r2SCAN+rVV10 gives CaYbAsBr in R3m a colour CIELAB (L*) of 55, a colour CIELAB (a*) of -2, a colour CIELAB (b*) of -6 and a colour CIELAB (C*) of 6.
r2SCAN+U gives orthorhombic VTiCsF₆ in No. 74 a volume of 16.5 Å³ per atom.